Computed values

crystal  space group  theory  wavelength (dip in reflectance) [nm]  reflectance (dip in reflectance) [%]
CaLaGaGe  Amm2  r2SCAN  600  41
Ca2MgAl3  R-3m, No. 166  r2SCAN  520  55
La5ScSe6  C2/m, No. 12  r2SCAN+rVV10  400  10
Zr2AgC  R-3m  r2SCAN  540  32
Li4Si2H  Cmmm, No. 65  r2SCAN  700  24
La7Ru2Ge2  Imm2, No. 44  r2SCAN  480  52
Ca2NiAl3  R-3m, No. 166  r2SCAN  600  58
MgZrIr2  Fm-3m, No. 225  r2SCAN  560  35
ScFePd6  Fm-3m, No. 225  r2SCAN  720  55
Cu3Ti4O12  Im-3, No. 204  r2SCAN  460  22
NbV5Rh2  P-4m2, No. 115  r2SCAN  400  55
Sc6RhBi2  P-62m, No. 189  r2SCAN  550  37
Y3Cu2Al4  C2/m, No. 12  r2SCAN  470  39
La3Cu2Zn  P4/mmm, No. 123  r2SCAN  620  55
Hf2MoZn  P4/mmm  r2SCAN  580  47
Ba2CaPd4Ge3  P-4m2, No. 115  r2SCAN  520  33
CaAu2Si  Cmcm, No. 63  r2SCAN  620  41
Mg2RuRhAs2  Ibam, No. 72  r2SCAN  520  36
Nb8Ga  Fmmm  r2SCAN  390  49
Ca2RuGe2  C2/m, No. 12  r2SCAN  540  42
BaCa2Mg2  P4/mbm, No. 127  r2SCAN  420  46
Mg5Ru  C2/m  r2SCAN  630  53
Y2AuZn3  Fmmm  r2SCAN  420  30
Ba3PtAg2  P2/m, No. 10  r2SCAN  440  30
Ba2ZnInN  P21/m, No. 11  r2SCAN+rVV10  420  26
ScRuSn  P4/nmm, No. 129  r2SCAN  570  40
CaIrAs  I41md  r2SCAN  620  45
PdCu3Ga8  Pm-3m, No. 221  r2SCAN  610  61
Ba2Zn4Ga3Ge  P-4m2, No. 115  r2SCAN  480  51
InHfTe2  R3m, No. 160  r2SCAN+rVV10  540  34
Ba5Ga5As  P-6m2  r2SCAN  430  46
MnTiN2  I41/amd  r2SCAN  490  25